| compound | space group | system | method | result |
|---|---|---|---|---|
| Mn2AuN | R-3m | (11-20) surface, 5.7 Å film | WC | DOS within ~0.2 eV of EF 0.591 states/eV per atom; spin polarization P close to the Fermi level -12.61 %; maximum site-projected spin moment 3.165 Bohr magnetons |
| ZrPdSn | Pnma | (010) facet, 9.0 Å slab | HSE06 | DOS within ~0.2 eV of EF 0.570 states/eV per atom |
| MgLa3Zn4 | R-3m | (10-10) surface, 7.3 Å film | HSE06 | DOS within ~0.2 eV of EF 0.721 states/eV per atom |
| Hf₂Ni₃CuAl₂ | P3m1 | - | HSE12s | DOS within ~0.2 eV of EF 0.324 states/eV per atom |
| SiSn | I2₁3 | - | r2SCAN | DOS within ~0.2 eV of EF 0.347 states/eV per atom |
| La3Pd6Zn2Al | - | (10-10) film, about 10 Å thick (on the ordered crystal's own axes) | PBEsol | DOS within ~0.2 eV of EF 0.569 states/eV per atom |
| CrIr₅ | P-62m | (10-10) facet, 4.1 Å slab | PBEsol | DOS within ~0.2 eV of EF 1.518 states/eV per atom; spin polarization P close to the Fermi level 12.01 %; maximum site-projected spin moment 1.896 Bohr magnetons |
| hexagonal Cr₂N | - | (10-10) facet, 12.3 Å slab | HSE06 | DOS within ~0.2 eV of EF 0.463 states/eV per atom |